compound & symmetry & system & theory & remark & result \\
\hline
HfSi$_{3}$O$_{8}$ & C2 & - & PBEsol & doubtful & lattice parameter along the a axis 7.423 Å; length of lattice vector c 7.481 Å; average distance from the Hf site to its 4 nearest neighbors 1.943 Å \\
ordered CdI$_{1.5}$Cl$_{0.5}$ & R$\bar{3}$m & -0.8% equibiaxial strain in (0001) & HSE06@PBE & - & theoretical E$_{g}$ 2.68 eV \\
ZrNbCN & R3m & - & PBEsol & - & formation enthalpy -1.23 eV/atom \\
HfZrTi$_{2}$O$_{8}$ & C2/m & -0.5% equibiaxial strain in (100) & r2SCAN & - & electron effective mass 0.96 mₑ \\